Q: What does r²SCAN give for an O atom (neighbours Ga at 1.84 Å (which has 4 O), Ga at 1.85 Å (4 O), Zn at 2.05 Å (5 O); 3.44 Å from the defect) at an O vacancy (charge 0; the missing O was bonded to 2 In and 1 Ga; nearest metals In at 1.5 Å, In at 2.0 Å, Ga at 2.9 Å, Ga at 3.2 Å and In at 3.2 Å) in a-InGaZnO$_4$ (low density, 5.53 g/cc) (remark: not checked against measurements; a learned potential made the glass; with the core hole its sign may differ)?
A: The initial-state O 1s core-level binding energy shift relative to the O average in the defect-free film is -0.17 eV and the change in the atom's initial-state O 1s binding energy on introducing the defect is 0.33 eV.

Task: estimate the r2SCAN+rVV10 result for hydroxylated α-Al$_2$O$_3$(0001) (15.3 nm⁻² bridging OH) with 10.2 nm⁻² of the OH exchanged for Cl (1.37 nm² cell) (remark: a rebuilt layer, which a real surface needn't reach; from a provisional projection).
Answer: mean Cl-Al ICOHP for added Cl bonded to 1 Al -7.07 eV and ⟨ICOBI⟩(Cl–Al), added Cl, CN_Al = 1 0.86

Q: What does r²SCAN give for Ir$_2$Si in #62 (r2SCAN structure, axes b < a < c)?
A: The ballistic-limit conductance per cross-sectional area, current crossing the (111) plane is 0.443 ×10¹⁵ S/m².

Task: estimate the rev-vdW-DF2 result for the reaction Mo(N(CH3)2)4* → Mo(N(CH3)2)3* + N(CH3)2* on Mo(110) precovered with 1.7 N(CH3)2 per nm² (1.75 nm² cell).
Answer: breaking Mo-N bond distance at the TS 2.86 Å, imaginary frequency of the transition state (magnitude, rigid slab) 64 cm⁻¹, Q$_{ads}$^TS (Bader, net) -1.01 e and zero-point energy correction to the forward activation energy -0.02 eV

Q: What does scalar-relativistic MP2 give for the Si–La pair (neutral atoms, isolated) (lowest electronic state found, relative to the separate atoms) (remark: not checked against measurements; less sure, as one determinant describes the pair poorly)?
A: The interatomic potential energy U(r) at r = 1.5 Å is 20.25 eV, the interatomic potential energy U(r) at r = 1.6 Å is 12.54 eV and the interatomic potential energy U(r) at r = 1.8 Å is 3.540 eV.

Q: What does r²SCAN give for a Zn atom (neighbours O at 1.98, 2.00 and 2.12 Å; H at 1.62 Å; nearest metal In at 3.02 Å; 1.62 Å from the defect) at an O vacancy holding one H (charge +1; as H on metal; the missing O was bonded to 3 In and 1 Zn; nearest metals In at 1.9 Å, Zn at 2.0 Å, In at 2.5 Å, In at 3.1 Å and Zn at 3.5 Å) in a-InGaZnO (In:Ga:Zn = 4:2:3) (remark: not checked against measurements; a learned potential made the glass; without the cell's charged background, about 0.2 eV higher per unit of positive charge; with the core hole its sign may differ)?
A: The initial-state Zn 1s core-level binding energy shift relative to the Zn average in the defect-free film is 0.85 eV and the change in the atom's initial-state Zn 1s binding energy on introducing the defect is 0.47 eV.

Q: What does ωB97M-V/SMD//B3LYP-D4 give for the aqueous cleavage of the Si-H bond of Si(NH2)3-H (a cluster model of hydrogen-rich nitride or polysilazane) by water (3 further explicit waters, in pure water, associative path) (remark: this method missed its lab check; probably overstates the barrier, as another protonated group would leave first)?
A: The ΔG‡(25 °C, largest rise from reactants or any earlier minimum, incl. off-path) is 88.9 kJ mol⁻¹ and the log10 of the reaction rate per bond in 1/s from the Eyring equation for pure water at 25 °C is -2.8.

Q: What does PBEsol give for the band of the bend of SiH bonded to three Si (2 modes per cell) at the reacting site after the step NH3(g) → NH2* + H* (at the two atoms of one dimer (bare Si and bare Si)) on clean Si(001)-2×1 (2.4 nm² cell) (remark: not checked against measurements; the product may have lower forms)?
A: The surface-normal component of the infrared intensity per cell is 0.3 km/mol.

Q: What does ωB97M-V//ωB97X-D3(BJ) give for the gas-phase dissociation Mg(SiH3)2⁻ → Mg(SiH3)⁻ + SiH3 (remark: not checked against measurements)?
A: The dissociation energy at 0 K is 1.98 eV.

Q: What does PBE0-D3(BJ)//ωB97X-D3(BJ) give for the Zr(NH$_2$)$_3$⁻ + NH$_2$ channel of dissociative attachment to Zr(NH$_2$)$_4$ in the gas phase (remark: not checked against measurements)?
A: The reaction threshold energy from thermochemistry at 0 K is 4.07 eV.

Task: estimate the r2SCAN-D4/SMD//B3LYP-D4 with no outer waters result for the reaction [ReO$_2$(O$_2$)(OH)(H$_2$O)] + H$_2$O$_2$ ⇌ [ReO$_3$(HO$_2$)(H$_2$O$_2$)(H$_2$O)] in aqueous solution (ligand, in any protonation state: peroxide) (remark: not checked against measurements, and ωB97M-V/SMD's mean absolute error on binding constants is 8.1 log units).
Answer: log_10 K (25 °C) -2.6

Task: estimate the scalar-relativistic PBE0 result for the Cd–Sn pair (neutral atoms, isolated) (lowest electronic state found, spin-unrestricted) (remark: unlike r2SCAN's).
Answer: N↑ − N↓ at 0.5 Å separation 2

Q: What does LAK on r2SCAN geometries give for an O atom (bonded to 3 In and 1 Zn at 1.96 to 2.62 Å) in amorphous oxide of In and Zn in the atomic ratio 1:3 (defect-free, quenched sample 2) (remark: such values missed their lab check; a learned potential made the glass)?
A: The C_Q (e²qQ/h) of ¹⁷O is 1.46 MHz.

Q: What does ωB97M-V/SMD//B3LYP-D4 with no outer waters give for VOCl$_2$(OH)$_2$²⁻ (aq) (trigonal bipyramidal, doublet)?
A: The highest occupied orbital eigenvalue ε$_H$ is -8.849 eV, the LUMO level (possibly a diffuse orbital) is 0.798 eV, the solvation free energy (continuum model) is -804.2 kJ mol⁻¹ and the μ (center-of-mass origin) is 1.27 D.

Task: estimate the rev-vdW-DF2 result for atomic Co adsorbed on Co/Si-terminated CoSi(100) precovered with 8.5 SiCl per nm² (1.17 nm² cell) (remark: this method missed its lab check on clean surfaces; the layer rearranges into a higher form than its reference, and a lower one may exist; the search may have missed a lower arrangement of the layer).
Answer: formation energy against Co(s) -0.80 eV and E$_{ads}$ − E$_{ads}$(clean surface), positive if weaker -1.92 eV

Task: estimate the r2SCAN+rVV10 result for a slab model of the monoclinic Hf$_{0.5}$Zr$_{0.5}$O$_2$ (110) surface (P21/c, free-standing, 8 cation layers) (Hf and Zr in alternate planes, at -1.5% biaxial strain, bare) (remark: not checked against measurements).
Answer: cation layer 7–8 spacing (numbering from the higher-E$_{vac}$ side) 1.314 Å